First-principles data

Hf4CO (Pmmm) was studied in DFT (PBEsol), where its near-Fermi-level density of states (DOS, window half-width ≈ 0.4 eV) equals 0.448 states/eV per atom and its ΔE vs. I41md order equals 12.44 meV/atom.
Within HSE06 hybrid DFT, Zr6Co4Si3Ge3 (Amm2) is found to have a near-Fermi-level density of states (DOS, window half-width ≈ 0.4 eV) of 0.542 states/eV per atom.
Nb2MnTe4 (C2/m) (120-degree spiral spin configuration) was studied in r2SCAN meta-GGA, where its near-Fermi-level density of states (DOS, window half-width ≈ 0.4 eV) equals 0.391 states/eV per atom, its largest atomic spin magnetic moment equals 4.263 μB and its energy relative to the solution from a ferromagnetic initial guess equals 1.259 meV per Mn atom.
BaSnCuSe3 (P21/m) (-2% (010) biaxial strain) was studied in r2SCAN meta-GGA, where its near-Fermi-level density of states (DOS, window half-width ≈ 0.4 eV) equals 0.393 states/eV per atom, its strain energy Es equals 4.650 meV/atom and its ⟨σ∥⟩ (tension positive) equals -1.488 GPa.
Hf2SiNi4Ge4 (Immm) was studied in HISS, where its near-Fermi-level density of states (DOS, window half-width ≈ 0.4 eV) equals 0.282 states/eV per atom.
Within r2SCAN meta-GGA, Ag3InSb2 (Cmcm) is found to have a near-Fermi-level density of states (DOS, window half-width ≈ 0.4 eV) of 0.379 states/eV per atom.
Co3CuSe4S4 (C2/m) (+1.5% [010]/[100] shear strain) was studied in r2SCAN meta-GGA, where its near-Fermi-level density of states (DOS, window half-width ≈ 0.4 eV) equals 0.478 states/eV per atom, its strain energy Es equals 0.330 meV/atom and its shear stress σs equals 0.413 GPa.
Within DFT-LDA, C28H15N5 (P-1) (at a pressure of 1.5 GPa) is found to have a near-Fermi-level density of states (DOS, window half-width ≈ 0.4 eV) of 0.091 states/eV per atom.
WMoRuCo5 (C2) was studied in DFT (PBEsol), where its near-Fermi-level density of states (DOS, window half-width ≈ 0.4 eV) equals 0.898 states/eV per atom.
Within DFT (PBEsol), Fr9Bi2Sb (Immm) (-1.5% (010) biaxial strain) is found to have a near-Fermi-level density of states (DOS, window half-width ≈ 0.4 eV) of 0.552 states/eV per atom, a strain energy Es of 0.454 meV/atom and a ⟨σ∥⟩ (tension positive) of -0.096 GPa.
Within DFT-LDA, ZrTa6C7 (C2/m) is found to have a near-Fermi-level density of states (DOS, window half-width ≈ 0.4 eV) of 0.303 states/eV per atom.
Within HSE06+D3(BJ), C10H6Br2AgAt4N2 (P-1) (at a pressure of 1 GPa) (remark: doubtful: the average over energy may be far from the value at the Fermi level itself, and can even change the other way) is found to have a near-Fermi-level density of states (DOS, window half-width ≈ 0.4 eV) of 0.121 states/eV per atom.